Computed values

Fe_2 cluster supported on a MoTe2 monolayer, lowest-energy geometry found, no chemical reaction with the support | r²SCAN+rVV10 (remark: this method missed its lab check; an atom lies within the surface; rests on an intact structure that is metastable against reacting with the surface) | E_f/atom, referenced to the bulk metal: 2.47 eV | cluster binding energy per atom with respect to atoms in vacuum (> 0 if bound): 2.42 eV
second intermediate in the aqueous cleavage of the Si-O bond of Si-OH at a corner of the cube Si8O12, whose other corners bear H (a cluster model of SiO2) by HF, 3 further explicit waters, etchant at 1 mol/L, associative path; at this point: adduct | B3LYP-D4/C-PCM | silicon–oxygen separation along the bond to the leaving group: 1.967 Å | new-bond length d(Si–F): 1.627 Å | bond angle between the newly attached and departing groups: 82 deg
substitutionally O-doped InAlP2 (P-4m2, 1.56% of P sites, 3.4×10²⁰ cm⁻³), atomically ordered alloy, neutral dopants on a regular lattice, r2SCAN cell of the dopant-free crystal, SOC off | r2SCAN (remark: not checked against measurements; one dopant per cell can't show mixed charge states) | host-band free-carrier count per dopant: 0.00
cubic BN (F-43m) with Cd on 1.56% of the B sites (1.3×10²¹ cm⁻³), periodic array of neutral dopants, at the undoped r2SCAN lattice, no spin-orbit coupling | LAK on r²SCAN geometries (remark: not checked against measurements) | magnetic moment per impurity atom: 1 μB | local magnetic moment of Cd: 0.15 μB | magnetic moment on the nearest neighbors of Cd: 0.47 μB
excess fluorine atom in a-Ru72B28, averaged over supercells, no ZPE correction | RPBE on rescaled r²SCAN geometries (remark: not checked against measurements; a most stable site has a host atom moved to another place, and a lower one may have been missed; a site's energy may be too low, if the glass itself settled; for H in metallic glasses such barriers are mostly above the measured ones; a learned potential made the glass) | diffusion activation energy: 2.13 eV
(001)-oriented polar orthorhombic Hf0.5Zr0.5O2 (space group Pca2_1) between short-circuited (110)-oriented molybdenum electrodes, 8 cation planes thick, ordered alloy, bcc Mo strained to fit the film, abrupt single-domain model, polarization counted from cubic fluorite, with Ta in place of all the outermost cations and 1/2 O added for each outermost cation at its top interface, polarized toward the top interface | PBEsol with a finer k-mesh on r²SCAN+rVV10 geometries (remark: the same calculation in HSE06 missed its lab check) | Φ_n (P pointing toward the interface): 1.15 eV
diamond(111), with one H on each top C atom, after adsorbing 2.3 O per nm², surface area of 0.88 nm² per cell | r²SCAN+rVV10 (remark: from a provisional projection) | ICOHP_avg,before of retained C–C back bonds for surface C that ends up bonded to 1 added O: -10.78 eV | final-state average ICOHP of the unbroken back bonds to C of surface C atoms having 1 added O neighbors: -10.71 eV
Al-site Co at the coincidence interface of IrAl(110) on O-terminated α-quartz SiO2(0001), on the most loosely packed Al site, 1.27 nm²/solute, 10:6 matched surface cells, rotated 0°, SiO2 strained by 1.4%/-0.6% | r2SCAN (remark: not checked against measurements; an idealized interface, with no sites tried inside the SiO2; the partner has distorted; the host has moments that may be an artifact) | solute segregation energy, referenced to a substitutional site in bulk IrAl (negative values favour segregation): 0.50 eV
gaseous Cu(dmae)2, name: bis(2-dimethylaminoethoxo)copper | ωB97M-V//ωB97X-D3(BJ) (remark: not checked against measurements; the double hybrid and the other functionals disagree) | anion VDE (rearranged anion structure): 2.78 eV
c-Si, complex formed by a substitutional Te dopant and a C interstitial, M_tot = 0 μ_B at q = +2, M_tot = 1 μ_B at q = +1 | r2SCAN (remark: such values missed their lab check) | Franck–Condon energy E_FC in final charge state +2, from the ground-state geometry of initial charge state +1: 0.53 eV | Huang–Rhys factor in charge state +2, starting from the geometry of charge state +1: 18 | effective mode energy in charge state +2, one-dimensional +2/+1 configuration coordinate: 30 meV | Franck–Condon energy E_FC in final charge state +1, from the ground-state geometry of initial charge state +2: 0.28 eV | Huang–Rhys factor in charge state +1, starting from the geometry of charge state +2: 10 | effective mode energy in charge state +1, one-dimensional +2/+1 configuration coordinate: 28 meV
aqueous reaction NH2OH + H16Si10 (SMILES [SiH2]1[SiH]2[SiH2][SiH]3[SiH2][SiH]1[SiH2][SiH]([SiH2]2)[SiH2]3) → H17NOSi10 (SMILES NO[SiH]1[SiH]2[SiH2][SiH]3[SiH2][SiH]([SiH2]2)[SiH2][SiH]1[SiH2]3) + H2, purely implicit solvation in pure water, undissociated molecules at 1 M | DLPNO-CCSD(T)/CBS//B3LYP-D4 plus ωB97M-V/SMD solvation (remark: checked against only a few measurements) | reaction Gibbs energy Δ_rG at 25 °C: -36.7 kJ/mol
a-InGaZnO (In:Ga:Zn = 1:3:6), O atom (bonded to 2 In and 1 Zn at 1.91 to 2.08 Å), non-defective cell, melt-quench realization 8 | HSE06 on r²SCAN geometries (remark: such values missed their lab check; a learned potential made the glass) | ¹⁷O quadrupole coupling constant (C_Q): 4.88 MHz